{"compound": "Al3InN2PAs", "space_group": "Pmm2", "method": "r2SCAN", "average nearest-neighbor distance around Al (CN = 2) [Å]": 1.965}
{"compound": "Ga4AlInN4SbP", "space_group": "#8", "method": "r2SCAN", "average nearest-neighbor distance around Al (CN = 2) [Å]": 2.024, "average nearest-neighbor distance around In (CN = 2) [Å]": 2.203}